Simulation summary

According to RPBE ΔSCF on r2SCAN+rVV10 geometries, a Ta atom (in C8H24N4Ta; bonded to 4 N, and to Cu of the surface) of the adsorbed product of the step Ta(NMe2)5 → Ta(NMe2)4* + NMe2* on bare Cu(111) surface (θ = 1.14 nm⁻²) (remark: not checked against measurements; the product may have lower forms; less sure for a transition metal in a compound) has a core-level Ta 4f7/2 binding-energy shift (relative to Ta bonded to 5 N in gaseous Ta(NMe2)5, after adding the adsorbate-free surface's work function) of 0.33 eV.
According to PBEsol ΔSCF on r2SCAN+rVV10 geometries, a Ta atom (in C8H20N2OTa; bonded to 2 N and O, and to O of the surface) of the adsorbed product of the step O-Ta(NtBu)(NEt2)2* + H2O → O-Ta(NtBu)(NEt2)(OH)* + HNEt2 (earlier: Ta(NtBu)(NEt2)3 binds at O-H and loses NEt2 as HNEt2) on amorphous Ta$_{2}$O$_{5}$ surface at a coverage of 4.7 OH per nm² (θ = 0.79 nm⁻²) (remark: its lab check passed, but had no case like this; one small patch, and a learned potential made the glass; the surface is metastable, as it has a lower form; the product may have lower forms; less sure for a transition metal in a compound) has a Ta 4f7/2 binding energy shift relative to the substrate peak of -1.39 eV.
According to r2SCAN ΔSCF on r2SCAN+rVV10 geometries, a surface Ta atom (bonded to 5 N, and to N of the adsorbate; 0.5 Å below the adsorbate-free surface's top heavy atom; one of 3 alike) beside intact adsorbed Zr(NEtMe)4 on bare cubic TaN(100), distorted (coverage 0.65 per nm²) (remark: its lab check passed, but had no case like this; the thin slab distorts; the surface is metastable, as it has a lower form; the slab is probably too thin, so it may be 0.4 eV off) has a Ta 4f7/2 binding energy shift relative to the substrate peak of -0.06 eV, an initial-state contribution to the Ta 4f7/2 core-level shift relative to the substrate peak of -0.12 eV and a final-state (screening) contribution to the Ta 4f7/2 binding energy shift from the substrate line of 0.06 eV.
At the PBEsol ΔSCF on r2SCAN+rVV10 geometries level, a Ta atom (bonded to 4 N) of intact adsorbed Ta(NtBu)(NEt2)3 on clean NiSi(010) slab (Miller indices referred to the Pnma cell with b shortest) (θ = 0.44 nm⁻²) (remark: not checked against measurements; the thin slab distorts; the surface is metastable, as it has a lower form; less sure for a transition metal in a compound) shows a core-level Ta 4f7/2 binding-energy shift (relative to Ta bonded to 4 N in gaseous Ta(NtBu)(NEt2)3, after adding the adsorbate-free surface's work function) of 0.32 eV.
At the RPBE ΔSCF on r2SCAN+rVV10 geometries level, a Ta atom (in Cl4Ta; bonded to 4 Cl, and to N of the surface) of the adsorbed product of the step TaCl5 → TaCl4* + Cl* on clean (100) surface of TiN (θ = 0.86 nm⁻²) (remark: not checked against measurements; the product may have lower forms; less sure for a transition metal in a compound) shows a XPS chemical shift of Ta 4f7/2 vs. Ta bonded to 5 Cl in TaCl$_{5}$(g) (adsorbate-free surface work function added) of -6.91 eV.
At the PBEsol ΔSCF on r2SCAN+rVV10 geometries level, a Ta atom (bonded to 5 N, and to O of the surface) of intact adsorbed Ta(NMe2)5 on amorphous Al$_{2}$O$_{3}$ surface at a coverage of 7.2 OH per nm² (θ = 0.45 nm⁻²) (remark: not checked against measurements; one small patch, and a learned potential made the glass; the surface is metastable, as it has a lower form; partly dissociated, with a bond stretched by over 18%; at best metastable, as a reacted form is lower; a bond of the surface opens; less sure for a transition metal in a compound) shows a Ta 4f7/2 BE shift referenced to Ta bonded to 5 N in the free pentakis(dimethylamino)tantalum molecule of -0.01 eV.